DFT results

1. Ta2CuP3F3 (Cm): r²SCAN total DOS at the Fermi energy 0.326 states/eV per atom
2. GeSi5N8 (Pm), biaxially strained by +1% in the (001) plane: GFN1-xTB (tight binding) calculated Eg^dir 4.025 eV
3. NbW2CN2 (Pm): rev-vdW-DF2 calculated bandgap energy 0.00 eV
4. Ga7InP5As3 (Cm): HSE06@PBE (remark: doubtful: the k-mesh, or the interpolation on it, may be too coarse) calculated bandgap energy 1.57 eV